HSE06 run on Al7BN8 (Cm), Ag on B's site, an ordered alloy finished: emission width at 300 K (electron capture at charge -1) = 0.56 eV
DD-RSH-CAM run on rutile germanium(IV) oxide (P4₂/mnm, tetragonal), point defect Sr_{Ge} (remark: a charge may not be stable) finished: emission width at 300 K (electron capture at charge -1) = 0.83 eV
DD-RSH-CAM run on rhombohedral yttrium oxide fluoride, point defect Pt_{Y} finished: emission width at 300 K (electron capture at charge 0) = 0.78 eV
DD-RSH-CAM run on Al₈SbAs₇ (F4̄3m, cubic), point defect Mn_{Al}, site 16e of an ordered alloy, neighbours 3×As and 1×Sb, ⟨d⟩ = 2.49 Å (remark: this method missed its lab check on levels) finished: emission width at 300 K (electron capture at charge 0) = 0.22 eV
DD-RSH-CAM run on InAl₃P₄ (P4̄3m, cubic), point defect Wᵢ, alloy with an ordered atomic arrangement (remark: a lower state may be missing; this method missed its lab check on levels) finished: emission width at 300 K (hole capture at charge 0) = 0.24 eV
DD-RSH-CAM run on rhombohedral barium metatitanate, point defect Fe_{Ti} (remark: this method missed its lab check on levels) finished: emission width at 300 K (hole capture at charge -2) = 0.75 eV
HSE06 run on zinc-blende boron nitride, point defect Nb_{B} finished: emission width at 300 K (hole capture at charge 0) = 0.58 eV
DD-RSH-CAM run on cubic zinc monosulfide, point defect Pb_{Zn} finished: emission width at 300 K (electron capture at charge +1) = 0.41 eV
DD-RSH-CAM run on rutile SnO2 (P42/mnm), Na on Sn's site finished: emission width at 300 K (hole capture at charge -1) = 0.71 eV
DD-RSH-CAM run on rutile MgF2 (P42/mnm), Se on F's site (remark: this method missed its lab check on levels) finished: emission width at 300 K (hole capture at charge -1) = 0.85 eV
DD-RSH-CAM run on α-gallium sesquioxide, point defect Pdᵢ (remark: a lower state may be missing; this method missed its lab check on levels) finished: emission width at 300 K (electron capture at charge +3) = 0.85 eV
DD-RSH-CAM run on YAl₃N₄ (Cm, monoclinic), point defect Cd_{Al}, chemically ordered alloy, 2a site, 4 N neighbors, mean bond length 1.96 Å (remark: a lower state may be missing; this method missed its lab check on levels) finished: emission width at 300 K (electron capture at charge 0) = 0.53 eV
DD-RSH-CAM run on normal spinel magnesium aluminium oxide, point defect Be_{Mg} finished: emission width at 300 K (electron capture at charge +1) = 0.94 eV
HSE06 run on C-type lanthanum sesquioxide, point defect Taᵢ (remark: a lower state may be missing; an unsure finite-size correction; a charge may not be stable; this method missed its lab check on levels) finished: emission width at 300 K (hole capture at charge +4) = 0.70 eV
HSE06 run on MgZnSe2 (P-4m2), interstitial Co, an ordered alloy (remark: a lower state may be missing; this method missed its lab check on levels) finished: emission width at 300 K (electron capture at charge +2) = 0.35 eV
DD-RSH-CAM run on wurtzite beryllium monoxide (P6₃mc, hexagonal), point defect Er_{Be} (remark: the carriers may be the host's own; this method missed its lab check on levels) finished: emission width at 300 K (hole capture at charge 0) = 0.84 eV